When the gas-phase reaction [Y(SMe)3]2 → 2 Y(SMe)3 is calculated with PBE0-D3(BJ) (remark: not checked against measurements), the dissociation enthalpy (T = 298 K) is 309.9 kJ mol⁻¹ and the reaction entropy change at 298 K, 1 bar is 219 J/(mol K).
We ran r2SCAN+rVV10//rev-vdW-DF2 on CHCHC(a) → CCHC(a) + H(a) on the Ru(0001) facet (remark: the same calculation in rev-vdW-DF2 missed its lab check) and found that its forward activation barrier from the adsorbed reactant is 0.66 eV.
When a suspended 4-cation-layer-thick TiO2 membrane cut parallel to the (101) plane of anatase (I41/amd) (2×1 supercell, 2 HCl adsorbed on each surface per 39 Å² cell) is calculated with r2SCAN on r2SCAN+rVV10 geometries (remark: not checked against measurements), the surface energy per unit area (mean of both faces, relative to the crystal and free HCl at 0 K) is -0.3 J m⁻² and the ΔE per adsorbed HCl with respect to the clean film (negative when adsorption is favored) is -1.140 eV.
We ran r2SCAN+rVV10 on the etch step (*Si)2(*SiH)SnH + HCl(g) → (*Si)2SnHCl + *SiH2 (HCl breaking the Sn-Si dimer bond; Sn in place of the reacting Si atom) on Si(100)-(2×1):H with one H per dimer atom (periodic slab with a lateral area of 1.18 nm²) and found that its product Sn-Cl bond length (new bond) is 2.37 Å and its product Si-H bond length (new bond) is 1.48 Å.
We ran r2SCAN+rVV10 on Al(111) slab, initially bare, with Br surface coverage of 10.9 atoms per square nanometre (lateral cell area of 0.83 nm²) (remark: a rebuilt layer, which a real surface needn't reach; this method missed its lab check on level shifts) and found that its work function Φ is 5.60 eV and its ΔΦ relative to the unmodified surface is 1.41 eV.
We ran RPBE on near-interface Si dangling bond (back bonds: 2 Si, 1 O) in HfO2 on Si(001) (0.4 Å into the Si from interface 1, the upper (001) face of Si against HfO2, total charge 0, reaction: Si• + H2O → Si-OH + H) (remark: one path at one site in one model; the released atom ends up bonded, not free; not checked against measurements) and found that its E_a,fwd is 1.10 eV, its E_a,rev is 1.47 eV and its ΔE = E_final − E_initial is -0.37 eV.
We ran harmonic transition-state theory on rev-vdW-DF2 on the reaction cyclo[C(CH3)(O)CHCHCHCHCH]* → PhMe* + O* on Mo(110) (remark: this method missed its lab check on barriers) and found that its log10 of the rate constant of the forward reaction in s⁻¹ at 200 °C is 12.1, its log10 of the rate constant of the forward reaction in s⁻¹ at 300 °C is 12.3, its log10 of the rate constant of the forward reaction in s⁻¹ at 400 °C is 12.5 and its log10(k_rev/s⁻¹) at 300 °C, per site at unit coverages is -4.1.
When the Rh interstitial (Rh_i) in gallium(III) nitride (spin state with total moment 1 μB for defect charge +2 and 2 μB for defect charge +1) is calculated with HISS (remark: such values missed their lab check), the emission FWHM at 0 K for electron capture in charge state +2 is 0.47 eV and the emission bandwidth at 0 K for hole capture by a center of charge +1 is 0.40 eV.
When W on Zr's site in ZrO2 (Pca21) is calculated with hybrid DFT (HSE06), the emission bandwidth at 300 K for hole capture by a center of charge +1 is 0.67 eV.
We ran r2SCAN+rVV10 on the reaction NH2* + aniline → NHPh* + NH3 (surface group's replacement) on amorphous Si3N4 with 4.3 NH2 and 4.3 NH per nm² (periodic cell with a 1.16 nm² cross section) (remark: its edge-sharing tetrahedra may be unusually reactive; one patch of a glass that a learned potential made) and found that its final-state Si–N bond length (new bond) is 1.72 Å.
We ran HISS on interstitial Ta in monoclinic HfO2 (P21/c) (net spin 0 μB at charge +1 and 1 μB at charge 0) (remark: a lower electronic state was found; the host also self-traps holes; such values missed their lab check) and found that its emission bandwidth at 0 K for hole capture by a center of charge 0 is 0.38 eV.
We ran DFT (r2SCAN) on an In atom (neighbours O at 2.02, 2.07, 2.08, 2.22 and 2.33 Å; nearest metal Zn at 2.99 Å; 2.72 Å from the defect) at interstitial H (charge +1; as a hydroxyl; nearest metals In at 2.6 Å, In at 2.7 Å, In at 2.7 Å, Zn at 2.9 Å and Ga at 3.0 Å) in amorphous In-Ga-Zn oxide (In:Ga:Zn = 3:1:2) (remark: not checked against measurements; a learned potential made the glass; the structure isn't a minimum in HSE06; without the cell's charged background, about 0.2 eV higher per unit of positive charge; with the core hole its sign may differ) and found that its initial-state indium 1s core-electron binding energy minus its mean value in the film without defects is 0.04 eV and its initial-state In 1s core-level shift (CLS) from the same atom's binding energy in the pristine structure is -0.13 eV.
We ran ωB97M-V//ωB97X-D3(BJ) on gaseous MoO2Br⁺ (cation of: bromodioxomolybdenum) and found that its ground-state 2S + 1 value is 1.
When Co on Cu's site in Cu (Fm-3m) is calculated with RPBE, the local magnetic moment on the solute atom is 1.5 μB and the difference in total spin moment between the defective and perfect supercells, M(defect) − M(perfect) is 1.4 μB.
When a Zr atom occupying a Si lattice site (Zr_Si) in disilicon dinitride oxide (Cmc21) is calculated with r2SCAN with HSE06 band edges + a polaron self-interaction correction (remark: less sure for a partly filled d or f shell; the host's gap may be too narrow), the charge-state transition level (+1/0) referenced to the VBM is 0.52 eV and the charge-state transition level (+1/0) under the CBM is 6.09 eV.
We ran RPBE//r2SCAN+rVV10 on a neutral Sc atom on Ga's site in H-covered GaN(0001) (H on three top atoms in four, 1.05 nm² cell) (remark: r2SCAN+rVV10 missed its lab check) and found that its segregation energy from the fifth atomic layer to the top atomic layer (a covered site) (negative if favourable) is 0.81 eV, its segregation energy from the fifth atomic layer to the top atomic layer (a threefold site) (negative if favourable) is -0.31 eV and its segregation energy, E(atomic layer 3) − E(atomic layer 5) is 0.02 eV.
We ran TASK on r2SCAN geometries on InAs (F-43m) with S on 3.7% of the As sites (6.6×10²⁰ cm⁻³) (periodic array of neutral dopants, at the undoped r2SCAN+rVV10 lattice, no spin-orbit coupling) (remark: not checked against measurements) and found that its zone-folding-corrected Fermi velocity ratio v_F(doped)/v_F(undoped band) is 0.97, its spectral weight retained by the unfolded band at E_F is 91 %, its proportion of the band's wavefunction weight on S sites at E = E_F is 2.9 % and its percentage contribution of the replaced atom to the undoped band at the Fermi level is 1.6 %.
When adsorbed NH on amorphous Al2O3 at an OH coverage of 7.2 groups per nm² (coverage 0.90 × 10¹⁴ cm⁻², molecular state) is calculated with r2SCAN+rVV10 (remark: one small patch, and a learned potential made the glass; the surface is metastable, as it has a lower form; at best metastable, as a reacted form is lower in r2SCAN+rVV10; a bond of the surface opens), the adsorbate net charge from Bader analysis is -0.63 e, the vacuum level shift upon adsorption is 0.17 eV and the adsorbate spin magnetic moment from Hirshfeld partitioning (absolute value) is 0.00 μB.
When N-substituted m-phase ZrO2 (P21/c) with an anion-site N fraction of 3.12% and a compensating O-vacancy fraction of 1.56% (lattice-matched to the (111) plane of the polar phase at 0% biaxial strain, in its own lowest-energy orientation, Zr32O61N2 supercell) is calculated with DFT (r2SCAN) (remark: not checked against measurements; the monoclinic phase is strongly distorted), the minimum pseudocubic lattice parameter is 5.112 Å, the middle pseudocubic lattice parameter is 5.204 Å and the longest pseudocubic lattice parameter is 5.421 Å.
We ran B2GP-PLYP-D3(BJ)//ωB97X-D3(BJ) on the appearance of H⁺ from gaseous GeH3(SH) under electron impact (co-products: GeH2(SH) + 2 e⁻) (remark: not checked against measurements) and found that its minimum energy thermochemically required for the reaction at 0 K is 16.95 eV.
We ran r2SCAN+rVV10 on AlN (wurtzite), Zn content 16.7% and Zr content 16.7% of cation sites ((0001) growth plane, -3% biaxial strain, disorder represented by a single quasi-random Al32Zn8Zr8N48 supercell) (remark: not checked against measurements) and found that its cell parameter a is 3.124 Å and its c-axis length is 5.192 Å.
When a Zn atom (bonded to 4 O; 2.86 Å from the defect) at interstitial H (charge -1; as H on metal; nearest metals Zn at 1.8 Å, In at 1.9 Å, Zn at 2.9 Å, Ga at 3.0 Å and Zn at 3.2 Å) in a-InGaZnO (In:Ga:Zn = 1:1:2) is calculated with DFT (r2SCAN) (remark: such values missed their lab check; a learned potential made the glass; usually not the lowest form at this charge), the ⁶⁷Zn quadrupole coupling C_Q (eQV_zz/h) is -22.5 MHz and the asymmetry η_Q of the quadrupole coupling tensor is 0.57.
When N2H4(ads) → NH2NH(ads) + H(ads) on Rh(111) at a Cl precoverage of 6.0 nm⁻² (simulation cell of 1.01 nm² in the surface plane) is calculated with r2SCAN+rVV10//rev-vdW-DF2 (remark: not checked against measurements; the slab's lower magnetic state isn't used), the energy change of the surface reaction, each species adsorbed on its own is 0.26 eV.
When CH3CC/CoSi(100) with mixed Co/Si termination is calculated with RPBE//rev-vdW-DF2 (remark: the same calculation in rev-vdW-DF2 missed its lab check), the formation energy (reference species: CH4(g), H2(g)) is 4.25 eV.
When an ordered monolayer of the phosphonic acid C7H9O3P (R-PO(OH)2 → RPO3H* + H*, R = benzyl, H* on a surface anion) on clean Cu2O(111) surface (coverage 3.23 molecules nm⁻², 1 per surface cell) is calculated with optB88-vdW on rev-vdW-DF2 geometries (remark: not checked against measurements; a non-stoichiometric surface may be more stable; includes a rearrangement of the surface), the energy change per molecule on reaction of the gas with the uncoated surface (negative if energy is released) is -2.85 eV.
When Si2H6(ads) → SiH3SiH2(ads) + H(ads) on tetragonal MoSi2(110) (Mo/Si termination) is calculated with harmonic transition-state theory on RPBE//rev-vdW-DF2 (remark: it probably has a faster way to split), the log₁₀ of the surface reaction probability per collision from the gas phase at 300 °C is -1.0.
We ran r2SCAN+rVV10 on the reaction Ge-O + HF → Ge-F + H-O of one molecule with one Ge-O bond in a-GeO2 (product of attack on a representative 1.75 Å Ge–O bond, attacked Ge initially coordinated by 4 O, leaving O by 2 Ge at 132° to that bond) (remark: a learned potential made the glass; the attacked bond doesn't fully break) and found that its net Bader charge of the germanium atom under attack is 2.56 e, its Bader effective charge of the departing O atom is -1.30 e, its atoms-in-molecules (AIM) net charge of the molecule's fluorine is -0.76 e and its Bader charge q(H) of the transferred atom is 0.69 e.
When substitutional Rh (Rh_C) in cubic diamond (carbon) (ground-state structure at each charge state q) is calculated with DD-r2SCAN, the lowest eigenvalue of the elastic dipole tensor in charge state 0 (positive for lattice expansion) is 31.3 eV, the intermediate eigenvalue of the elastic dipole tensor in charge state 0 (positive for lattice expansion) is 31.3 eV and the largest principal value of the elastic dipole tensor in charge state 0 (positive for lattice expansion) is 44.2 eV.
We ran r2SCAN+SOC on Sc3TlC (Pm-3m) (r2SCAN structure) (remark: its Fermi surface is small, so slight doping could change this greatly) and found that its ⟨v_F⟩ is 1.78 ×10⁵ m/s.
When dissociation of adsorbed CH2CHC into adsorbed CHCHC and an adsorbed H atom on Ni-terminated δ-Ni2Si(100) (axes b < a < c) is calculated with harmonic transition-state theory on r2SCAN+rVV10//rev-vdW-DF2 (remark: the same calculation in rev-vdW-DF2 missed its lab check on barriers), the log10 of the rate constant of the forward reaction in s⁻¹ at 200 °C is 3.8, the log10 of the rate constant of the forward reaction in s⁻¹ at 300 °C is 5.4, the log10 of the rate constant of the forward reaction in s⁻¹ at 400 °C is 6.5 and the log10(k_rev/s⁻¹) at 300 °C, per site at unit coverages is 4.8.
When the gas-phase reaction CH2ICHO → CH2CO + HI is calculated with RPBE//ωB97M-V (remark: the same calculation in ωB97M-V missed its lab check on main-group barriers), the enthalpy of activation at 298 K for a single step is 152.3 kJ mol⁻¹.
We ran HSE06 on r2SCAN geometries on an In atom (neighbours O at 2.13, 2.13, 2.21, 2.21 and 2.26 Å; nearest metal Zn at 3.11 Å; 4.39 Å from the defect) at an O vacancy holding two H (charge +1; as H2; the missing O was bonded to 2 In and 1 Ga; nearest metals In at 2.1 Å, Ga at 2.3 Å, In at 3.0 Å, Ga at 3.7 Å and Ga at 3.8 Å) in amorphous InGaZnO4 (remark: not checked against measurements; a learned potential made the glass; it may ionize in a larger cell; this method's Ga and In couplings were 30 to 70% too small in two measured radicals; the isotropic part lacks core polarization; this form is never the stable one in HSE06) and found that its ¹¹⁵In hyperfine tensor average (A_xx + A_yy + A_zz)/3 is 69.0 MHz, its principal ¹¹⁵In hyperfine coupling constant of least magnitude is 68.0 MHz, its principal value of A(¹¹⁵In) with the second-largest magnitude is 68.0 MHz and its largest-magnitude principal value of the ¹¹⁵In hyperfine tensor is 69.0 MHz.